Relaxed structures from a DFT study of interstitial O near the interface of amorphous HfO2 on amorphous In2O3

They can include metastable forms and reference structures, such as a clean host or a free molecule. Learned potentials proposed many of the starting structures, and made any amorphous part.

A periodic cell (Hf40In52O159, charge -1, net moment 1 μB), relaxed in HSE06:
251
Lattice="11 0 0 0 11 0 0 0 26.2338" pbc="T T T"
O 10.869 9.506 0.053
O 9.504 7.191 0.329
Hf 7.705 8.144 0.261
O 5.777 9.466 0.306
O 10.971 4.539 0.419
Hf 5.55 5.513 0.357
In 9.816 0.235 0.614
O 1.054 0.848 0.573
In 1.77 5.675 0.574
O 3.853 6.454 0.57
O 7.725 0.854 0.734
O 2.705 3.668 1.003
O 2.736 9.685 1.119
In 5.726 0.347 1.403
In 0.756 2.894 1.427
In 4.248 8.31 1.398
O 3.776 1.273 1.613
O 6.51 7.145 1.664
O 8.638 9.348 1.717
O 9.91 1.943 1.898
In 10.706 8.322 1.928
In 7.95 2.829 2.034
O 5.567 4.617 2.126
O 1.466 7.204 2.09
In 2.113 0.143 2.459
O 6.11 2.028 2.625
In 4.194 3.074 2.691
O 1.009 4.713 2.89
O 8.287 4.661 3.054
O 0.223 10.139 3.112
O 5.664 10.194 3.24
O 1.357 1.925 3.292
In 6.581 5.893 3.441
O 4.199 7.572 3.369
In 7.485 9.17 3.381
In 10.178 5.304 3.629
O 10.009 7.399 3.741
In 2.362 6.43 3.775
In 10.297 1.383 3.917
O 8.264 1.937 4.065
O 3.481 4.512 4.169
In 6.346 0.931 4.534
O 7.185 7.537 4.504
O 2.698 10.526 4.489
O 4.344 2.013 4.617
O 10.432 3.376 4.741
In 1.573 3.583 4.653
In 4.241 9.035 4.868
O 7.902 10.403 4.975
In 0.834 9.568 5.08
O 2.26 8.003 5.3
O 6.418 4.983 5.392
In 8.316 3.528 5.469
O 1.234 5.556 5.538
O 10.707 0.408 5.683
O 9.238 5.43 5.683
In 8.975 7.456 5.654
In 4.8 3.706 5.789
In 3.222 0.857 6.087
O 5.128 10.703 6.115
O 6.689 2.373 6.155
O 1.819 2.483 6.391
O 10.38 8.824 6.463
O 4.686 7.911 6.631
In 9.018 10.479 6.675
In 10.747 4.844 7.025
In 2.611 6.647 6.956
In 6.041 6.292 7.122
O 4.193 5.19 7.197
O 7.618 7.808 7.206
O 4.23 2.317 7.419
O 9.626 2.996 7.361
In 0.358 1.48 7.502
O 1.921 10.812 7.505
In 6.013 1.278 7.747
In 5.798 9.25 7.882
O 1.599 4.915 8.064
O 7.432 10.701 8.064
O 10.083 6.369 8.322
O 10.172 10.986 8.392
In 2.987 3.524 8.547
O 1.68 7.582 8.524
O 7.287 5.089 8.554
In 0.35 9.136 8.591
O 4.739 10.862 8.883
In 8.27 7.053 9.112
O 5.984 7.576 9.14
O 1.574 2.018 9.295
In 8.713 3.348 9.279
In 2.702 0.177 9.496
O 6.651 2.314 9.465
In 0.731 5.929 9.663
O 9.538 8.783 9.726
O 10.531 4.136 9.804
In 8.638 10.683 10.04
O 4.107 4.086 10.148
In 6.081 4.414 10.138
O 1.427 9.823 10.352
O 9.306 1.643 10.563
In 5.646 0.765 10.672
O 6.668 9.942 10.788
In 0.44 2.719 11.004
O 3.692 0.969 11.181
O 7.884 4.153 11.205
O 7.946 7.151 11.227
In 5.694 7.88 11.193
O 1.714 4.675 11.326
O 0.41 7.066 11.338
O 3.578 7.335 11.301
O 5.764 5.78 11.729
In 9.667 8.168 11.824
In 3.669 5.319 11.93
In 1.951 8.483 11.864
O 8.877 10.125 12.235
In 8.33 2.468 12.335
O 6.637 1.23 12.392
O 1.223 1.672 12.697
O 10.288 3.525 12.664
In 0.3 5.338 12.777
In 7.691 5.662 12.779
In 3.264 2.041 12.883
O 4.421 3.667 13.091
O 5.787 8.651 13.171
O 0.151 8.945 13.218
In 6.964 10.325 13.151
O 9.6 6.566 13.396
O 3.065 9.04 13.528
O 9.301 1.511 13.934
In 10.098 10.61 13.876
O 7.215 3.534 13.993
O 1.303 6.723 14.059
O 1.519 4.08 14.154
O 4.069 6.021 14.206
Hf 0.251 2.565 14.426
O 3.738 0.908 14.53
O 6.79 6 14.611
Hf 4.474 8.053 14.729
Hf 5.399 4.356 14.785
In 2.222 10.4 14.784
Hf 10.568 7.656 15.006
O 9.03 9.188 15.046
O 6.986 0.321 15.097
O 0.54 0.533 15.117
O 9.729 3.617 15.287
Hf 8.004 2.353 15.511
Hf 2.423 5.468 15.521
O 0.365 5.876 15.757
O 1.016 8.839 15.751
O 3.576 3.806 15.865
O 6.058 8.353 15.886
O 3.788 9.756 16.07
Hf 4.964 0.657 16.171
O 5.996 2.611 16.222
O 9.128 6.588 16.315
O 3.243 7.233 16.262
O 0.877 2.571 16.529
Hf 7.115 6.857 16.525
O 9.158 1.046 16.552
O 5.644 5.335 16.656
Hf 8.187 10.227 16.658
Hf 9.895 4.794 16.852
O 8.16 3.669 17.185
Hf 2.263 8.613 17.339
Hf 0.094 0.805 17.443
O 10.156 9.914 17.41
O 6.187 10.66 17.406
O 2.013 5.087 17.498
O 3.731 1.227 17.613
Hf 2.624 3.132 17.644
O 7.938 8.5 17.812
O 1.664 10.528 17.801
Hf 6.324 4.101 18.011
O 0.682 7.52 18.156
O 7.313 5.86 18.372
O 4.455 3.521 18.553
O 10.688 4.504 18.687
O 8.236 10.719 18.84
O 1.501 1.719 18.918
Hf 10.032 8.588 18.927
O 10.092 1.601 19.072
Hf 6.517 9.754 19.147
O 3.154 9.068 19.188
Hf 2.931 0.193 19.357
Hf 1.258 5.84 19.363
O 5.813 7.932 19.478
O 2.149 3.89 19.686
O 3.175 6.28 19.693
O 4.944 10.801 19.915
O 8.987 7.253 20.002
Hf 0.226 2.996 20.105
O 6.148 4.456 20.175
Hf 7.087 6.447 20.29
O 10.41 9.948 20.326
Hf 8.915 0.662 20.457
Hf 4.099 3.712 20.524
O 0.439 7.522 20.617
Hf 4.001 7.747 20.553
O 7.182 1.848 20.672
O 3.666 1.745 20.807
O 7.131 10.257 21.121
O 0.277 4.96 21.153
O 1.912 10.775 21.192
O 9.588 2.524 21.357
O 8.419 5.172 21.352
Hf 5.614 0.815 21.572
O 5.421 6.708 21.577
Hf 0.82 9.147 21.784
Hf 7.41 3.544 21.875
Hf 9.876 6.569 21.854
O 1.082 2.504 21.984
O 3.196 4.728 22.015
O 7.777 7.613 22.117
O 2.739 8.13 22.078
O 5.348 2.871 22.221
O 9.281 0.155 22.421
O 9.991 8.545 22.691
O 4.239 10.945 22.748
Hf 2.47 1.107 22.797
Hf 8.02 9.58 22.918
Hf 1.314 4.471 22.995
O 0.69 6.494 23.15
O 6.428 4.828 23.238
Hf 10.229 1.804 23.275
Hf 6.404 6.852 23.428
O 8.211 2.81 23.549
O 6.757 0.35 23.561
Hf 4.413 4.404 23.647
O 6.125 8.876 23.689
O 0.814 0.595 23.78
O 2.986 2.827 23.842
O 1.116 9.041 23.873
O 10.771 3.661 23.999
O 9.291 6.268 23.965
O 4.505 6.45 24.032
Hf 2.571 7.316 24.026
O 2.459 5.225 24.52
Hf 4.991 10.33 24.562
Hf 10.44 7.882 24.727
O 8.556 9.024 24.847
O 3.124 0.46 24.879
O 3.479 8.939 24.937
O 9.372 1.145 25.031
Hf 7.435 1.762 25.105
In 9.412 4.684 25.312
O 6.866 6.579 25.443
O 4.969 3.9 25.544
O 5.476 1.138 25.618
O 1.229 7.326 25.619
Hf 1.76 10.134 25.56
In 3.547 2.252 25.893
O 7.859 3.578 26.211

A periodic cell (Hf40In52O159, charge -2), relaxed in HSE06:
251
Lattice="11 0 0 0 11 0 0 0 26.2338" pbc="T T T"
O 10.875 9.504 0.059
O 9.512 7.187 0.323
Hf 7.714 8.146 0.258
O 5.79 9.467 0.308
O 10.987 4.534 0.411
Hf 5.566 5.508 0.358
In 1.784 5.671 0.549
In 9.828 0.238 0.61
O 1.063 0.839 0.581
O 3.869 6.451 0.568
O 7.734 0.855 0.735
O 2.714 3.662 1.005
O 2.749 9.67 1.131
In 5.734 0.344 1.406
In 0.763 2.894 1.442
In 4.274 8.303 1.405
O 3.78 1.264 1.617
O 6.517 7.143 1.666
O 8.644 9.339 1.725
O 9.918 1.935 1.906
In 10.709 8.308 1.935
In 7.957 2.822 2.037
O 5.572 4.611 2.129
O 1.463 7.176 2.085
In 2.119 0.129 2.471
O 6.113 2.022 2.63
In 4.197 3.067 2.696
O 1.007 4.682 2.893
O 8.304 4.663 3.025
O 0.234 10.117 3.121
O 5.672 10.182 3.238
O 1.359 1.906 3.3
In 6.601 5.879 3.442
O 4.202 7.564 3.371
In 7.497 9.159 3.395
In 10.187 5.286 3.646
O 10.017 7.383 3.748
In 2.364 6.411 3.769
In 10.296 1.367 3.929
O 8.261 1.931 4.067
O 3.476 4.503 4.169
In 6.34 0.92 4.54
O 7.201 7.52 4.509
O 2.697 10.51 4.503
O 4.332 2.005 4.62
O 10.433 3.353 4.748
In 1.574 3.562 4.664
In 4.241 9.023 4.876
O 7.906 10.401 4.98
In 0.834 9.548 5.098
O 2.262 7.978 5.293
O 6.424 4.964 5.384
In 8.314 3.499 5.492
O 1.214 5.536 5.527
O 10.703 0.384 5.691
O 9.236 5.401 5.684
In 8.988 7.427 5.675
In 4.798 3.696 5.795
In 3.218 0.84 6.109
O 5.126 10.708 6.115
O 6.674 2.356 6.158
O 1.802 2.451 6.397
O 10.38 8.802 6.47
O 4.699 7.919 6.63
In 9.017 10.446 6.691
In 2.598 6.614 6.944
In 10.736 4.797 7.04
In 6.04 6.288 7.117
O 4.197 5.196 7.175
O 7.619 7.795 7.213
O 9.592 2.955 7.345
O 4.221 2.317 7.42
In 0.359 1.438 7.522
O 1.921 10.786 7.527
In 5.995 1.259 7.749
In 5.788 9.239 7.914
O 1.606 4.877 8.045
O 7.421 10.689 8.063
O 10.072 6.348 8.302
O 10.17 10.957 8.409
O 7.278 5.073 8.54
O 1.668 7.546 8.5
In 2.965 3.475 8.582
In 0.351 9.101 8.658
O 4.714 10.85 8.888
In 8.267 7.028 9.117
O 5.97 7.551 9.142
O 1.563 1.971 9.313
In 8.694 3.315 9.273
O 6.636 2.301 9.46
In 2.674 0.107 9.558
In 0.729 5.901 9.645
O 10.538 4.085 9.726
O 9.504 8.771 9.722
O 4.104 4.089 10.14
In 6.076 4.412 10.135
In 8.617 10.672 10.052
O 1.444 9.722 10.414
O 9.289 1.631 10.566
In 5.628 0.763 10.679
O 6.646 9.938 10.77
In 0.424 2.723 11.009
O 3.679 1.003 11.178
O 7.886 4.143 11.184
O 7.925 7.136 11.223
In 5.679 7.858 11.198
O 1.704 4.653 11.288
O 0.331 7.041 11.279
O 3.569 7.318 11.318
O 5.762 5.758 11.731
In 9.637 8.163 11.829
In 3.655 5.315 11.935
In 1.906 8.337 12.045
O 8.857 10.124 12.236
In 8.321 2.471 12.339
O 6.631 1.226 12.391
O 1.199 1.669 12.698
O 10.279 3.551 12.653
In 0.33 5.365 12.778
In 7.689 5.645 12.789
In 3.234 2.054 12.892
O 4.407 3.669 13.084
O 5.816 8.628 13.163
O 0.122 8.957 13.203
In 6.955 10.322 13.156
O 9.583 6.554 13.387
O 3.148 9.148 13.521
O 9.296 1.515 13.93
O 1.409 6.79 13.867
In 10.085 10.602 13.894
O 7.211 3.554 13.984
O 1.513 4.065 14.138
O 4.079 6.038 14.19
Hf 0.225 2.577 14.428
O 3.728 0.952 14.553
O 6.768 6.02 14.607
Hf 4.473 8.069 14.712
Hf 5.365 4.387 14.783
In 2.225 10.431 14.79
Hf 10.656 7.573 14.955
O 6.983 0.322 15.091
O 0.531 0.546 15.123
O 9.051 9.175 15.055
O 9.705 3.62 15.303
Hf 2.343 5.535 15.447
Hf 7.987 2.361 15.513
O 1.031 8.84 15.732
O 3.55 3.87 15.843
O 0.316 5.836 15.849
O 6.055 8.387 15.875
O 3.787 9.787 16.094
Hf 4.965 0.67 16.174
O 5.968 2.623 16.201
O 3.236 7.258 16.234
O 9.09 6.6 16.277
O 9.155 1.049 16.544
O 0.884 2.587 16.522
Hf 7.104 6.877 16.509
Hf 8.205 10.219 16.638
O 5.646 5.352 16.662
Hf 9.869 4.833 16.856
O 8.132 3.626 17.204
Hf 2.275 8.64 17.322
Hf 0.097 0.83 17.435
O 10.169 9.937 17.411
O 6.211 10.691 17.412
O 2.048 5.137 17.498
O 3.737 1.25 17.617
Hf 2.626 3.19 17.605
O 7.94 8.513 17.814
O 1.665 10.553 17.795
Hf 6.326 4.112 18.005
O 0.695 7.562 18.17
O 7.34 5.863 18.364
O 4.455 3.535 18.548
O 10.694 4.53 18.691
O 1.502 1.745 18.914
Hf 10.038 8.62 18.923
O 8.262 10.709 18.855
O 10.091 1.623 19.071
Hf 6.531 9.769 19.138
O 3.161 9.088 19.184
Hf 2.935 0.224 19.337
Hf 1.271 5.861 19.334
O 5.822 7.944 19.467
O 2.151 3.914 19.682
O 3.189 6.289 19.715
O 4.95 10.819 19.908
O 8.999 7.271 20.001
Hf 0.232 3.021 20.093
O 6.151 4.474 20.174
Hf 7.099 6.462 20.274
O 10.425 9.97 20.335
Hf 8.926 0.678 20.457
Hf 4.094 3.735 20.511
Hf 4.01 7.772 20.546
O 0.449 7.54 20.627
O 7.189 1.86 20.671
O 3.673 1.765 20.804
O 7.128 10.271 21.128
O 0.281 4.98 21.159
O 1.924 10.792 21.192
O 9.594 2.544 21.358
O 8.422 5.189 21.35
Hf 5.613 0.831 21.559
O 5.435 6.729 21.571
Hf 9.887 6.586 21.845
Hf 0.83 9.165 21.782
Hf 7.415 3.559 21.869
O 1.089 2.524 21.983
O 3.198 4.737 22.023
O 7.788 7.63 22.117
O 2.755 8.149 22.081
O 5.354 2.886 22.219
O 9.282 0.172 22.424
O 10.001 8.562 22.695
Hf 2.471 1.118 22.792
O 4.251 10.965 22.752
Hf 8.026 9.593 22.917
Hf 1.315 4.487 22.988
O 6.435 4.838 23.239
O 0.697 6.512 23.158
Hf 10.235 1.823 23.27
Hf 6.412 6.86 23.418
O 8.21 2.817 23.547
O 6.769 0.355 23.577
Hf 4.421 4.407 23.643
O 6.132 8.883 23.693
O 0.815 0.612 23.771
O 3 2.829 23.847
O 1.129 9.056 23.874
O 10.771 3.678 23.996
O 9.3 6.278 23.964
O 4.51 6.455 24.023
Hf 2.583 7.326 24.019
O 2.461 5.234 24.525
Hf 5 10.34 24.561
Hf 10.452 7.89 24.722
O 3.125 0.457 24.886
O 3.495 8.94 24.939
O 8.565 9.034 24.851
O 9.383 1.164 25.035
Hf 7.444 1.768 25.104
In 9.418 4.698 25.317
O 6.871 6.585 25.441
O 4.977 3.903 25.543
O 5.481 1.144 25.626
O 1.247 7.346 25.62
Hf 1.775 10.122 25.575
In 3.553 2.25 25.894
O 7.863 3.587 26.213

A periodic cell (Hf40In52O159, charge -2), relaxed in HSE06:
251
Lattice="11 0 0 0 11 0 0 0 26.2338" pbc="T T T"
O 10.854 9.505 0.048
O 9.494 7.188 0.328
Hf 7.69 8.137 0.265
O 5.764 9.471 0.31
O 10.975 4.531 0.394
Hf 5.532 5.516 0.359
In 9.81 0.241 0.625
O 1.029 0.849 0.579
In 1.763 5.676 0.579
O 3.838 6.462 0.564
O 7.715 0.85 0.737
O 2.693 3.668 1.002
O 2.73 9.695 1.121
In 5.71 0.35 1.413
In 0.737 2.899 1.443
In 4.237 8.31 1.42
O 3.76 1.279 1.622
O 6.468 7.143 1.65
O 8.611 9.333 1.729
O 9.88 1.945 1.926
In 10.694 8.31 1.933
In 7.923 2.846 2.046
O 5.553 4.613 2.127
O 1.466 7.2 2.087
In 2.091 0.144 2.474
O 6.093 2.022 2.64
In 4.181 3.074 2.715
O 0.981 4.703 2.884
O 8.292 4.722 2.937
O 0.214 10.123 3.092
O 1.329 1.926 3.296
O 5.625 10.211 3.266
In 6.585 5.889 3.444
O 4.171 7.594 3.391
In 7.456 9.206 3.404
In 10.152 5.292 3.643
In 2.333 6.439 3.793
O 10.051 7.396 3.764
In 10.254 1.429 3.958
O 8.215 2.017 4.113
O 3.459 4.517 4.173
O 7.215 7.537 4.476
O 2.652 10.552 4.533
In 6.301 0.962 4.594
O 4.322 2.03 4.661
In 1.558 3.585 4.661
O 10.419 3.394 4.772
In 4.194 9.058 4.9
O 7.866 10.462 4.976
In 0.781 9.566 5.068
O 2.226 8.015 5.308
O 6.405 4.984 5.401
O 1.215 5.559 5.536
In 8.267 3.529 5.577
O 10.67 0.418 5.693
O 9.205 5.421 5.672
In 8.99 7.45 5.67
In 4.762 3.732 5.838
In 3.179 0.866 6.164
O 6.628 2.376 6.243
O 5.057 10.728 6.185
O 1.765 2.458 6.381
O 10.351 8.858 6.458
O 4.657 7.964 6.66
In 8.974 10.479 6.695
In 10.717 4.834 7.035
In 2.576 6.664 6.973
O 4.18 5.25 7.192
In 6.018 6.345 7.157
O 7.61 7.836 7.172
O 9.553 3.006 7.373
In 0.324 1.503 7.539
O 4.157 2.374 7.488
O 1.876 10.841 7.64
In 5.937 1.347 7.887
In 5.714 9.319 7.95
O 1.573 4.922 8.062
O 7.372 10.754 8.064
O 10.066 6.411 8.247
O 10.117 0.043 8.406
O 1.649 7.608 8.525
O 7.258 5.109 8.597
In 2.943 3.563 8.683
In 0.4 9.221 8.659
O 4.673 10.932 9.02
In 8.284 7.116 9.08
O 6.017 7.614 9.124
O 1.503 2.073 9.348
In 8.616 3.379 9.308
O 6.586 2.358 9.601
In 2.637 0.257 9.68
O 10.417 4.214 9.746
In 0.675 5.958 9.653
O 9.544 8.826 9.668
In 8.598 10.745 10.003
O 4.087 4.284 10.176
In 6.065 4.518 10.244
O 1.412 9.837 10.502
O 9.282 1.737 10.615
O 6.678 9.969 10.764
In 5.581 0.761 10.878
In 0.323 2.869 11.027
O 3.679 7.468 11.13
O 7.986 7.232 11.191
In 5.741 7.971 11.204
O 3.627 1.202 11.31
O 7.867 4.219 11.297
O 1.619 4.62 11.257
O 0.411 7.119 11.306
O 5.78 5.886 11.819
In 9.73 8.234 11.796
In 3.6 5.484 11.951
In 2.049 8.372 12.008
O 9.055 10.227 12.065
In 8.291 2.538 12.435
O 6.76 1.123 12.477
O 0.967 1.547 12.655
O 10.279 3.699 12.792
In 7.776 5.816 12.765
In 0.358 5.507 12.891
In 3.063 2.277 13.041
O 4.386 3.816 13.137
O 5.919 8.688 13.214
O 2.182 6.41 13.33
O 0.229 9.003 13.286
In 7.26 10.257 13.284
In 10.568 10.962 13.26
O 9.642 6.776 13.413
O 3.236 9.165 13.535
O 9.332 1.527 13.967
O 7.239 3.421 14.114
O 1.65 3.834 14.135
O 4.437 6.15 14.408
Hf 0.147 2.6 14.498
O 3.673 1.046 14.596
O 7.071 5.913 14.673
O 8.758 9.284 14.706
Hf 5.508 4.376 14.81
Hf 4.614 8.159 14.78
In 2.305 10.427 14.83
O 0.572 0.547 15.103
Hf 10.426 8.044 15.145
O 6.926 0.356 15.162
Hf 2.547 5.603 15.266
O 0.47 6.138 15.257
O 9.75 3.679 15.533
Hf 7.983 2.303 15.679
O 1.201 8.806 15.684
O 3.598 3.971 15.915
O 6.252 8.368 15.896
O 3.883 9.79 16.122
Hf 4.967 0.706 16.176
O 5.895 2.608 16.199
O 3.269 7.234 16.299
O 9.312 6.646 16.447
Hf 7.244 6.765 16.54
Hf 8.087 10.099 16.495
O 9.179 0.848 16.562
O 0.859 2.542 16.564
Hf 10.528 5.04 16.738
O 5.78 5.299 16.669
O 10.052 9.401 16.919
O 1.621 5.066 17.228
Hf 0.1 0.827 17.367
O 8.024 3.242 17.45
Hf 2.236 8.537 17.392
O 6.25 10.754 17.474
O 3.659 1.244 17.602
Hf 2.624 3.215 17.586
O 7.839 8.428 17.835
O 1.52 10.463 17.834
Hf 6.363 4.034 18.062
O 0.617 7.489 18.162
O 7.369 5.798 18.41
O 4.426 3.522 18.552
O 10.643 4.554 18.735
Hf 9.839 8.636 18.815
O 8.469 10.443 18.83
O 1.504 1.751 18.905
O 10.106 1.553 19.044
Hf 6.56 9.732 19.13
O 3.142 9.111 19.192
Hf 2.911 0.217 19.328
Hf 1.167 5.888 19.446
O 3.103 6.382 19.526
O 5.799 7.946 19.485
O 2.138 3.974 19.597
O 4.949 10.788 19.905
O 9.006 7.259 20.004
Hf 0.207 3.002 20.054
O 6.122 4.434 20.21
Hf 7.091 6.435 20.277
O 10.464 9.9 20.266
Hf 8.947 0.623 20.436
Hf 4.085 3.685 20.512
Hf 3.983 7.746 20.518
O 7.197 1.81 20.64
O 0.483 7.447 20.702
O 3.65 1.732 20.787
O 7.166 10.26 21.085
O 0.256 4.939 21.19
O 1.908 10.779 21.193
O 9.593 2.496 21.326
O 8.401 5.168 21.361
Hf 5.612 0.793 21.546
O 5.399 6.692 21.552
Hf 7.396 3.524 21.848
Hf 0.808 9.142 21.751
Hf 9.864 6.561 21.875
O 1.087 2.508 21.954
O 3.181 4.735 21.979
O 7.763 7.615 22.106
O 2.744 8.117 22.068
O 5.342 2.839 22.206
O 9.307 0.127 22.387
O 9.984 8.538 22.686
O 4.239 10.955 22.748
Hf 2.457 1.101 22.782
Hf 8.015 9.569 22.917
Hf 1.304 4.451 23.001
O 6.41 4.813 23.224
O 0.66 6.471 23.199
Hf 10.218 1.797 23.257
Hf 6.39 6.839 23.41
O 8.197 2.778 23.52
O 6.765 0.325 23.553
Hf 4.398 4.405 23.633
O 6.11 8.867 23.673
O 0.807 0.608 23.777
O 2.968 2.834 23.825
O 1.108 9.044 23.861
O 10.749 3.648 23.989
O 9.26 6.268 23.969
O 4.493 6.45 24.015
Hf 2.561 7.317 24.017
O 2.463 5.223 24.509
Hf 4.983 10.326 24.559
Hf 10.438 7.878 24.727
O 8.541 9.013 24.842
O 3.113 0.464 24.883
O 3.47 8.942 24.928
O 9.364 1.124 25.017
Hf 7.432 1.75 25.1
In 9.401 4.684 25.313
O 6.846 6.577 25.434
O 4.953 3.905 25.531
O 5.47 1.136 25.614
O 1.232 7.338 25.624
Hf 1.75 10.13 25.561
In 3.538 2.256 25.893
O 7.855 3.559 26.191

A periodic cell (Hf40In52O159, charge +1, net moment 1 μB), relaxed in HSE06:
251
Lattice="11 0 0 0 11 0 0 0 26.2338" pbc="T T T"
O 10.879 9.493 0.033
Hf 5.533 5.521 0.338
O 9.515 7.172 0.314
Hf 7.708 8.134 0.252
O 5.806 9.469 0.27
O 10.997 4.541 0.395
O 3.843 6.478 0.525
In 9.829 0.229 0.62
O 1.061 0.836 0.559
In 1.771 5.69 0.639
O 7.737 0.847 0.726
O 2.717 3.674 0.986
O 2.771 9.693 1.119
In 5.732 0.352 1.383
In 0.767 2.892 1.407
In 4.284 8.31 1.409
O 3.785 1.282 1.589
O 6.467 7.164 1.634
O 8.642 9.334 1.705
O 9.913 1.955 1.885
In 10.706 8.336 1.937
In 7.953 2.846 2.026
O 5.558 4.628 2.104
O 1.474 7.24 2.106
In 2.121 0.155 2.456
O 6.114 2.035 2.604
In 4.196 3.081 2.682
O 1.005 4.739 2.869
O 8.286 4.71 2.975
O 0.215 10.167 3.086
O 5.644 10.206 3.218
O 1.359 1.946 3.277
In 6.57 5.908 3.423
O 4.197 7.575 3.377
In 7.473 9.205 3.37
In 10.162 5.323 3.601
O 10.028 7.423 3.749
In 2.354 6.459 3.794
In 10.293 1.428 3.914
O 8.26 1.996 4.067
O 3.479 4.52 4.156
In 6.335 0.966 4.526
O 7.185 7.557 4.468
O 2.674 10.559 4.493
O 4.347 2.021 4.615
In 1.576 3.604 4.637
O 10.437 3.415 4.752
In 4.208 9.06 4.853
O 7.874 10.449 4.959
In 0.797 9.591 5.057
O 2.228 8.043 5.297
O 6.404 5.002 5.378
In 8.304 3.554 5.497
O 1.258 5.58 5.536
O 9.214 5.46 5.648
In 8.959 7.487 5.639
O 10.688 0.445 5.676
In 4.782 3.729 5.783
In 3.202 0.879 6.096
O 5.096 10.707 6.129
O 6.682 2.389 6.164
O 1.81 2.517 6.394
O 10.348 8.869 6.457
O 4.633 7.925 6.613
In 8.987 10.521 6.663
In 10.745 4.9 6.971
In 2.605 6.698 6.964
In 6.009 6.33 7.089
O 4.171 5.211 7.202
O 7.575 7.845 7.167
O 4.209 2.349 7.416
O 9.628 3.069 7.394
In 0.331 1.535 7.498
O 1.881 10.854 7.539
In 5.991 1.323 7.766
In 5.731 9.306 7.848
O 1.553 4.951 8.082
O 7.4 10.736 8.069
O 10.035 6.382 8.295
O 10.13 0.058 8.382
In 2.946 3.556 8.525
O 7.259 5.131 8.549
O 1.641 7.627 8.52
In 0.349 9.218 8.564
O 4.699 10.926 8.908
In 8.23 7.117 9.062
O 5.927 7.64 9.102
O 1.517 2.079 9.321
In 8.698 3.442 9.296
In 2.657 0.243 9.526
O 6.628 2.358 9.484
In 0.675 5.991 9.648
O 9.509 8.842 9.669
O 10.457 4.254 9.959
In 8.611 10.766 9.995
In 6.025 4.449 10.094
O 4.057 4.091 10.153
O 1.38 9.878 10.372
O 9.283 1.732 10.593
In 5.593 0.834 10.695
O 6.607 9.996 10.822
In 0.374 2.769 11.047
In 5.622 7.952 11.144
O 3.638 1.002 11.235
O 7.801 4.205 11.235
O 7.877 7.252 11.167
O 0.376 7.115 11.341
O 3.527 7.4 11.329
O 1.682 4.712 11.379
O 5.697 5.841 11.673
In 9.63 8.241 11.737
In 3.632 5.358 11.896
In 1.903 8.539 11.884
O 8.874 10.209 12.151
O 6.612 1.269 12.415
In 8.274 2.54 12.368
O 1.121 1.712 12.745
In 7.614 5.768 12.685
O 10.21 3.614 12.784
In 0.245 5.416 12.76
In 3.172 2.09 12.91
O 4.361 3.704 13.134
In 6.947 10.327 13.074
O 5.718 8.681 13.171
O 0.107 8.991 13.207
O 9.481 6.655 13.316
O 2.971 9.07 13.603
In 10.108 10.704 13.758
O 9.251 1.563 13.974
O 7.164 3.498 14.099
O 1.468 4.087 14.186
O 3.997 6.068 14.196
O 1.029 6.671 14.259
Hf 0.152 2.639 14.5
O 6.732 6.008 14.545
O 3.704 0.971 14.574
Hf 4.43 8.081 14.708
Hf 5.37 4.346 14.791
In 2.205 10.47 14.848
Hf 10.408 7.696 14.889
O 8.915 9.227 14.854
O 6.921 0.292 15.092
O 0.489 0.544 15.113
Hf 2.352 5.517 15.407
Hf 7.95 2.278 15.561
O 9.656 3.595 15.561
O 3.526 3.921 15.95
O 6.035 8.344 15.879
O 0.847 8.868 15.875
O 9.211 6.502 16.132
O 3.771 9.768 16.099
Hf 4.958 0.62 16.165
O 5.9 2.6 16.217
O 3.115 7.262 16.248
Hf 7.138 6.835 16.414
Hf 8.134 10.149 16.53
O 9.144 0.899 16.55
O 0.953 2.465 16.551
O 0.543 5.374 16.578
O 5.707 5.352 16.684
O 10.275 9.745 17.14
Hf 9.519 4.748 17.206
Hf 0.111 0.788 17.42
O 8.069 3.272 17.415
O 1.668 5.148 17.444
O 6.27 10.7 17.445
Hf 2.249 8.579 17.466
O 3.708 1.217 17.609
Hf 2.637 3.035 17.639
O 7.97 8.399 17.666
O 1.654 10.497 17.837
Hf 6.3 4.015 17.995
O 7.683 5.657 18.213
O 0.662 7.567 18.282
O 4.439 3.486 18.543
O 10.609 4.479 18.843
O 8.476 10.403 18.821
Hf 9.949 8.653 18.907
O 10.107 1.559 19.044
O 1.524 1.68 18.951
Hf 6.574 9.687 19.127
O 3.216 9.056 19.206
Hf 2.959 0.165 19.402
O 5.877 7.85 19.365
Hf 1.163 5.879 19.517
O 2.155 3.925 19.588
O 3.106 6.335 19.582
O 9.052 7.224 19.943
O 5.001 10.743 19.904
Hf 0.261 2.945 20.124
O 6.176 4.47 20.071
Hf 7.175 6.395 20.213
O 10.5 9.926 20.318
Hf 8.95 0.615 20.448
Hf 4.116 3.673 20.514
Hf 4.043 7.68 20.547
O 7.223 1.804 20.611
O 3.688 1.712 20.772
O 0.474 7.447 20.757
O 7.205 10.235 21.055
O 0.304 4.917 21.222
O 1.962 10.739 21.202
O 9.617 2.47 21.339
O 8.445 5.142 21.315
O 5.501 6.656 21.495
Hf 5.66 0.775 21.56
Hf 7.451 3.501 21.846
Hf 0.858 9.125 21.816
Hf 9.882 6.548 21.921
O 1.121 2.478 21.983
O 3.21 4.71 21.964
O 7.819 7.582 22.039
O 5.387 2.853 22.141
O 2.785 8.066 22.066
O 9.311 0.122 22.387
O 10.012 8.532 22.708
O 4.267 10.935 22.727
Hf 2.497 1.079 22.813
Hf 8.048 9.554 22.912
Hf 1.337 4.432 23.039
O 6.458 4.79 23.192
O 0.653 6.442 23.244
Hf 10.246 1.768 23.279
Hf 6.478 6.808 23.4
O 6.781 0.318 23.502
O 8.223 2.759 23.506
Hf 4.439 4.403 23.621
O 6.147 8.841 23.62
O 0.829 0.556 23.761
O 3.006 2.824 23.818
O 1.16 9.008 23.876
O 10.772 3.625 24.003
O 9.23 6.257 23.953
O 4.56 6.441 23.967
Hf 2.612 7.297 24.052
O 2.528 5.216 24.492
Hf 5.021 10.297 24.542
Hf 10.47 7.859 24.75
O 8.554 8.997 24.828
O 3.143 0.447 24.863
O 3.515 8.925 24.93
O 9.38 1.099 25.009
Hf 7.454 1.751 25.102
In 9.425 4.688 25.321
O 6.872 6.564 25.426
O 4.992 3.896 25.51
O 5.499 1.122 25.577
O 1.266 7.319 25.638
Hf 1.787 10.118 25.578
In 3.572 2.251 25.88
O 7.885 3.547 26.175
